Calculated properties

We ran a mean-field microkinetic model on r²SCAN+rVV10//rev-vdW-DF2 (worse than guessing on published processes) on thermal ALD of MoSi2 on Mo/Si-terminated tetragonal MoSi2(110) from MoOCl4, then SiHCl3, then H2 (doses: 10 Pa for 2 s then 100 Pa for 10 s then 100 Pa for 10 s, with 5 s purges) (remark: this model missed its lab check; some by-products' volatility is assumed; no growth of MoSi2, with solid SiO2 favoured; that may be false, as this functional puts deposition too far uphill) and found that its net number of Mo atoms deposited per unit area per cycle at 100 °C is 0.00 atoms/nm², its net number of Si atoms deposited per unit area per cycle at 100 °C is 0.00 atoms/nm², its net number of Mo atoms deposited per unit area per cycle at 200 °C is 0.00 atoms/nm², its net number of Si atoms deposited per unit area per cycle at 200 °C is -0.0052 atoms/nm², its net number of Mo atoms deposited per unit area per cycle at 300 °C is 0.00 atoms/nm² and its net number of Si atoms deposited per unit area per cycle at 300 °C is 0.00 atoms/nm².

When thermal-mode ALD Mo on Mo(111) (precursor: Mo(CO)₆, co-reactant: N₂H₄) (doses: 10 Pa for 2 s then 100 Pa for 10 s, with 5 s purges) is calculated with a mean-field microkinetic model on rev-vdW-DF2 (worse than guessing on published processes) (remark: this model missed its lab check; the model has no sink for the precursor's carbon, so any that stays limits growth; saturation is unsure, as dense layers rebuild the surface; no growth of Mo, with solid MoN favoured; that may be false, as this functional puts deposition too far uphill; the precursor alone deposits more if its residues can form a compound), the net number of Mo atoms deposited per unit area per cycle at 100 °C is 0.14 atoms/nm².

We ran a mean-field microkinetic model on optB88-vdW//rev-vdW-DF2 (worse than guessing on published processes) on thermal ALD of Mo5Si3 on Si-terminated Mo5Si3(110) from MoH2Cp2, then SiCl4, then H2 (doses: 10 Pa for 2 s then 100 Pa for 10 s then 100 Pa for 10 s, with 5 s purges) (remark: this model missed its lab check; the model has no sink for the precursor's carbon, so any that stays limits growth; some by-products' volatility is assumed; no growth of Mo5Si3, with solid SiC favoured; that may be false, as this functional puts deposition too far uphill; not yet steady) and found that its net number of Mo atoms deposited per unit area per cycle at 400 °C is 0.00 atoms/nm² and its net number of Si atoms deposited per unit area per cycle at 400 °C is 0.00 atoms/nm².